Simulation summary

Task: estimate the HSE06 result for wurtzite GaN with Ca on 4.17% of the cation sites and Nb on 2.08% of the cation sites (stress-free, one quasi-random Ga45Ca2NbN48 cell, single domain) (remark: the same calculation in r2SCAN+rVV10 missed its lab check).
Answer: d33 3.3 pm/V, d31 -1.6 pm/V, d15 -3.1 pm/V and clamped-film piezoelectric coefficient d33,f along c 2.36 pm/V

Task: estimate the DD-PBE0 on HSE06 geometries result for a native Hf interstitial in baddeleyite-type hafnia (+1 charge state, S = 1/2, symmetry close to C1).
Answer: sum of Hf atomic spin populations 0.71 electrons and sum of O atomic spin populations 0.29 electrons

Q: What does rev-vdW-DF2 give for CHC(ads) on HfSi(210) (Si-term., b < c < a)?
A: The net QTAIM charge on the adsorbate is -2.00 e, the work function change upon adsorption at one adsorbate per 1.07 nm² is 0.00 eV and the highest harmonic vibrational frequency of the adsorbate is 2934 cm⁻¹.

Q: What does PBEsol give for interstitial C at the coincidence interface of Si-terminated NiSi2(111) with Si-terminated 3C-SiC(111) (one solute atom per 1.13 nm², matched at 9:13 surface cells, rotated by 13.9°, SiC strained by 2.9% and 2.9%) (remark: the same calculation in r2SCAN missed its lab check; an idealized interface, with no sites tried inside the SiC; the conductor would break within itself first; includes a transfer of charge that parted faces wouldn't have)?
A: The Δ(2γ_int) per solute atom in the Rice-Wang model, solute on the SiC fracture surface (negative = embrittling) is -1.13 eV.

Q: What does rev-vdW-DF2 give for isolated Sb atom on defective free-standing ML 1H-TaS2 (one V_S, upper S sublayer) (adsorption from the upper side, relaxed) (remark: the same calculation in r2SCAN+rVV10 missed its lab check)?
A: The height relative to the layer mid-plane (negative below) is 2.27 Å.

Q: What does B2GP-PLYP-D3(BJ)//ωB97X-D3(BJ) give for the gas-phase dissociative electron attachment e⁻ + BH(OiPr) → BH + OiPr⁻ (remark: not checked against measurements)?
A: The thermodynamic energy threshold E_thr at 0 K is 3.52 eV.

Q: What does r2SCAN give for O vacancy in a-InGaZnO4 (quench rate 270 K/ps) (independent structural model 8 with 168 atoms) (remark: a learned potential made the glass; not checked against measurements)?
A: The mean relative energy of all O-site configurations, each locally relaxed only, vs. the lowest-energy structure found, charge +2 is 1.35 eV and the standard deviation of the energy over all O sites at charge +2, each only locally relaxed is 0.70 eV.

Q: What does PBEsol (partly with r²SCAN force constants) + T-matrix and Boltzmann transport give for a Gd substitutional in cubic diamond (carbon) (q = -1, defect density 1×10²⁰ cm⁻³, RTA at 300 K, without phonon-carrier scattering) (remark: the same calculation in r2SCAN missed its lab check on dopants that give free carriers; from a small supercell, whose images affect the defect strongly)?
A: The frequency below which phonons carry 50% of the heat is 13 THz and the Λph at 50% cumulative κph is 100 nm.

Task: estimate the r²SCAN+rVV10 result for a Cl atom (bonded to Zr, and to Si of the surface) of intact adsorbed ZrCl4 on NiSi(010) (clean surface, Pnma indexing, b = shortest axis) (at a coverage of 0.89/nm²) (remark: the thin slab distorts; the surface is metastable, as it has a lower form; a bond of the surface opens).
Answer: bonded Cl–Zr distance 2.68 Å, r(Cl_ads–Si_surf) 2.18 Å and z coordinate relative to the highest non-hydrogen atom of the slab without adsorbate 2.0 Å

Task: estimate the transition-state theory on rev-vdW-DF2//r²SCAN+rVV10 result for the reaction RuCpEt(CO)2 → RuC9H10O2* (in which the surface's Si-N bond parts; RuCpEt(CO)2 = dicarbonyl(cyclopentadienyl)(ethyl)ruthenium) at a full inhibitor layer of acetylacetone (enol) (bound by Hacac + NH2* → C5H7O2* + NH3; 3.4 per nm²), less one molecule per cell, on a-Si3N4 with 4.3 NH2/nm² and 4.3 NH/nm² (supercell area 1.16 nm², p_gas = 10 Pa) (remark: not checked against measurements; its edge-sharing tetrahedra may be unusually reactive; one patch of a glass that a learned potential made; the product can fall back, so it assumes a further step that takes 1 s; the slab has a lower form; with estimated vibrations).
Answer: base-10 logarithm of the per-site net rate in s⁻¹ at 150 °C, assuming no competing reactions -27.1, base-10 logarithm of the per-site net rate in s⁻¹ at 250 °C, assuming no competing reactions -24.9 and base-10 logarithm of the per-site net rate in s⁻¹ at 350 °C, assuming no competing reactions -23.4

Task: estimate the ωB97M-V/SMD//B3LYP-D4 result for the first TS of the aqueous Si(OSiH3)3-OH + H2SO4 reaction (Si-O bond breaking, cluster model of SiO2) (3 further explicit waters, etchant at 1 mol/L, its parts already together, associative path; at this point: Si-O forms and H transfer).
Answer: WBI(Si–O_leaving) 0.49, IAO atomic charge at the Si centre 1.90 e, IAO charge on the leaving O -0.72 e and Wiberg index of the developing Si···O bond 0.26

Task: estimate the RPBE//r²SCAN+rVV10 result for an inhibitor layer of pyridine (bound by pyridine → C5H4N* + ½ H2) on pristine Pt(111) (1.67 nm² supercell) (remark: r2SCAN+rVV10 missed its lab check on layers' densities and losses).
Answer: areal density at saturation (limit: no sites left, or further molecules bound more than 1.1 eV less strongly than the first) 3.6 molecules per nm²

Q: What does PBEsol on rescaled r²SCAN geometries give for a free-standing 0.48 nm diameter [110] nanowire of Au (Fm-3m) (3 atoms per repeat, 300 K, current along the wire) (remark: not checked against measurements)?
A: The G_ball is 3.00 G₀, the G_ballistic/A is 1.32 ×10¹⁵ S/m², the (G_bal/A)/(G_bal/A)_bulk is 1.43 and the electrical conductivity normalized to the bulk value for the same constant relaxation time is 1.20.

Task: estimate the transition-state theory on optB88-vdW//r²SCAN+rVV10 result for the reaction O-[C3H9Si]* + MoF6 → O-MoF5* + [C3H9Si]F at a full inhibitor layer of (dimethylamino)trimethylsilane (bound by SiMe3(NMe2) + H* → SiC3H9* + C2H7N; 2.8 per nm²), less one molecule per cell, on amorphous SiO2 with 4.1 OH/nm² (supercell area 1.45 nm², p_gas = 10 Pa) (remark: not checked against measurements; an unconfirmed saddle; one patch of a glass that a learned potential made; the separated products may be too high; the slab has a lower form; with estimated vibrations).
Answer: base-10 logarithm of the per-site net rate in s⁻¹ at 250 °C, assuming no competing reactions -11.7, base-10 logarithm of the per-site net rate in s⁻¹ at 400 °C, assuming no competing reactions -9.1 and base-10 logarithm of the per-site net rate in s⁻¹ at 550 °C, assuming no competing reactions -7.5

Q: What does r²SCAN-D4//PBE0-D3(BJ) give for the gas-phase reaction Cu(hfac)(PEt3) → Cu(hfac) + PEt3 (hfac: hexafluoroacetylacetonato) (remark: this method missed its lab check)?
A: The ΔH_diss(298 K) of the bond is 231.4 kJ mol⁻¹.

Task: estimate the RPBE//rev-vdW-DF2 result for B2(a) → 2 B(a) on IrSi(011) (Si termination, b < a < c).
Answer: Ea from the adsorbed reactant 1.38 eV

Q: What does HSE06 on r²SCAN+rVV10 geometries give for the 180° DW on (21-30) in wurtzite-type CdSe (IDB* with kinks 2.5 u.c. apart, migration step = shift of the existing kinks, +3% biaxial strain ⊥ c) (remark: not checked against measurements)?
A: The DW energy is 76.1 mJ/m² and the domain-wall sideways-motion barrier per unit area (entire wall advancing one step) is 47.7 mJ/m².

Q: What does r²SCAN+rVV10 give for the reaction [C2H3O2]* + Ru(tmm)(CO)3 → [C2H3O2]Ru(tmm)(CO)2* + CO (Ru(tmm)(CO)3 = tricarbonyl(trimethylenemethane)ruthenium) at a full inhibitor layer of acetic acid (bound by AcOH + OH* → C2H3O2* + H2O; 5.7 per nm²), less one molecule per cell, on wurtzite CoO(0001) with 5.7 bridging OH per nm² (a model of native cobalt oxide) (1.40 nm² supercell) (remark: an unconfirmed saddle)?
A: The Bader charge of the reacting O atom at the transition state is -1.23 e, the Bader charge of the reacting Ru atom at the transition state is 0.90 e and the Bader charge of the reacting C atom at the transition state is 1.16 e.

Q: What does r²SCAN-D4//ωB97X-D3(BJ) give for the gas-phase dissociative ionization e⁻ + IrCp(CO)(PF3) → IrCp(PF3)⁺ + CO + 2 e⁻ (remark: not checked against measurements)?
A: The thermodynamic energy threshold E_thr at 0 K is 10.22 eV.

Q: What does r²SCAN on r²SCAN+rVV10 geometries give for the reaction Si-N + H2O → Si-OH + H-N of one molecule with one Si-N bond in Si40O40N18C10H14 model of amorphous SiOCN with 11 at.% hydrogen (one representative bond, r = 1.73 Å, attacked atom Si (neighbors O ×2, N ×1, C ×1), leaving atom N (neighbors Si ×3, angles to the bond 116°/118°)) (remark: the same calculation in r2SCAN+rVV10 missed its lab check on reaction energies; the glass is a bond-switching model; the attacked bond doesn't fully break)?
A: The ΔEr with respect to the isolated gas molecule and the empty glass host (exothermic if < 0) is 1.06 eV.

Task: estimate the LAK on r²SCAN geometries result for β-Ga2O3 (C2/m) with Sn on 4.17% of the Ga sites (1.6×10²¹ cm⁻³) (periodic array of neutral dopants, site beside 6 O, at the undoped r2SCAN lattice, site symmetry m, no spin-orbit coupling) (remark: not checked against measurements; the Fermi level is uncertain).
Answer: Fermi level relative to the conduction band minimum 1.328 eV

Task: estimate the r2SCAN result for Cu at the Σ7 (321)[-111] symmetric tilt grain boundary in fcc Al (substituting on the most open Al site, one solute atom per 1.19 nm²) (remark: this method missed its lab check).
Answer: energy of the segregated solute minus that of the solute on a substitutional site in bulk Al 0.22 eV

Q: What does ωB97M-V//ωB97X-D3(BJ) give for the gas-phase release of a singly charged hydrogen cation from TaH2F2⁺ to form TaHF2 (remark: not checked against measurements; a ground state's spin is unsure)?
A: The energy of dissociation at 0 K is 8.46 eV.

Q: What does r2SCAN give for non-polar orthorhombic (Pbcn) HfO2 with La on 6.25% of the cation sites and compensating vacancies on 1.56% of the O sites, with the dopants filling adjacent cation planes in turn, normal to the polar phase's c axis (relaxed lattice, Hf30La2O63 simulation cell) (remark: not checked against measurements)?
A: The shortest pseudocubic lattice parameter is 4.957 Å, the second-longest pseudocubic lattice parameter is 5.240 Å and the largest pseudocubic lattice parameter is 5.717 Å.